First-principles data

a freestanding ZrO2 membrane with (101) faces and 6 cation layers, derived from the tetragonal P42/nmc polymorph (indexing cell: 3.6 × 3.6 × 5.2 Å, supercell: 1×2, surfaces: bare) was studied in r²SCAN+rVV10 (remark: this method missed its lab check), where its interlayer relaxation between cation layers 1 and 2 relative to the bulk (numbered from the surface, averaged over both faces) equals -1.4 %, its interlayer relaxation between cation layers 2 and 3 relative to the bulk (numbered from the surface, averaged over both faces) equals -0.2 % and its interlayer relaxation between cation layers 3 and 4 relative to the bulk (numbered from the surface, averaged over both faces) equals -0.2 %.